Calculated properties

formula  space group  system  functional  remark  result
W2SeTe3  P3m1  at 4 GPa  MACE-MPA-0+D3(BJ) (machine-learned potential)  -  volume 22.0 Å³ per atom
monoclinic CsYNi₄As₄  C2/m  -  PBEsol  -  density 6.280 g/cm³; mean distance to the nearest neighbour 2.463 Å; lattice constant a 10.54 Å; lattice constant b 4.022 Å; lattice constant c 10.09 Å; β of the conventional cell 110.8 °
trigonal ordered In₀.₅Ga₀.₅Sb  P3m1  -  PBE  without LO-TO splitting  highest zone-center phonon frequency 197 cm⁻¹
CdS  -  free-standing 2D crystal  PBEsol  -  electron affinity 4.47 eV
cubic RuAg₂  Fm-3m  -  PET-OMat-S (machine-learned potential)  -  formation energy 1.06 eV per atom
ScGa4Al3N8  Pm  -2% uniaxial strain along [100]  PBEsol  -  mean electron effective mass 0.25 electron masses
trigonal CrTiNbN₃  P-3m1  -  PBEsol  -  volume 9.4 Å³ per atom
GeSi2N4  Pm  +1% uniaxial strain along [100]  PBE  -  longest distance from N to its first shell of neighbours 1.866 Å; mean transverse strain -0.271 %
rocksalt LuS  -  (110) biaxial strain, ε = -3%  PBEsol  doubtful: the k-mesh, or the interpolation on it, may be too coarse  density of states within about 0.2 eV of the Fermi level 0.370 states/eV per atom; mean Fermi velocity 9.876 10⁵ m/s
cubic ordered Mg₀.₇₅Cd₀.₂₅O  Pm-3m  -  HSE06  -  calculated smallest direct gap 4.737 eV
orthorhombic W₂AlN₃  Immm  -  PBE  -  density of states within about 0.2 eV of the Fermi level 0.259 states/eV per atom
Hf3ZrO8  Amm2  +1.6% biaxial strain in the (001) plane  PBE  -  lattice constant a 3.655 Å; lattice constant b 7.308 Å; lattice constant c 10.42 Å; density 9.003 g/cm³; mean distance to the nearest neighbour 2.082 Å; shortest distance from O to its first shell of neighbours 2.077 Å
tetragonal Ba₃O₂S  I4/mmm  -  LDA  doubtful  hole mass (harmonic mean over directions) 1.054 m_e
GeSSe  -  free-standing 2D crystal, ε_biax = +1.5% in plane  HSE06  doubtful  electron affinity 5.72 eV
GeSnSe4  -  sheet  PBE  -  mean distance to the nearest neighbour 2.625 Å; height between the outermost atoms 3.140 Å; lattice constant a 3.747 Å; lattice constant b 6.503 Å; mean distance from the Ge site to its 6 nearest neighbours 2.613 Å
cubic ordered Al₀.₇₅In₀.₂₅  Pm-3m  -  PBE  -  bulk modulus 60 GPa